First-principles data

Within r²SCAN, a TiRu/ZnTe(110) Schottky contact is found to have a γ_int of 1.39 J m-2.
Gd on InP(001) was studied in r²SCAN, where its γ_int equals -3.08 J m-2.
Within r²SCAN, a PdCu/c-BN(001) Schottky contact is found to have a γ_int of 4.60 J m-2.
Within r²SCAN, a Tb/4H-SiC(0001) Schottky contact is found to have a γ_int of 0.93 J m-2.
Within r²SCAN, a VSn₂/GaAs(110) Schottky contact is found to have a γ_int of 0.86 J m-2.
Within r²SCAN, ScB2 on InAlAs2(001) is found to have a γ_int of 1.33 J m-2.
Within r²SCAN, a Nb₂AlC/diamond(110) Schottky contact is found to have a γ_int of 2.38 J m-2.
Within r²SCAN, PtAl2 on 3C-SiC(110) is found to have a γ_int of 1.69 J m-2.
ScAl3 on AlN(10-10) was studied in r²SCAN, where its γ_int equals 2.09 J m-2.
Within r²SCAN, a RhPb₂/AlGaAs₂(001) Schottky contact is found to have a γ_int of 0.62 J m-2.
an YAu/ZnSe(001) Schottky contact was studied in r²SCAN, where its γ_int equals -0.99 J m-2.
a CaAu₅/BeTe(001) Schottky contact was studied in r²SCAN, where its γ_int equals -0.11 J m-2.
Within r²SCAN, a Pt₃Si/diamond(001) Schottky contact is found to have a γ_int of 3.47 J m-2.
a TaB/ZnS(001) Schottky contact was studied in r²SCAN, where its γ_int equals 1.77 J m-2.
a Na/AlGaN₂(101̄0) Schottky contact was studied in r²SCAN, where its γ_int equals 1.30 J m-2.
IrSi on Si(001), with segregated Sn was studied in r²SCAN, where its γ_int equals 1.25 J m-2.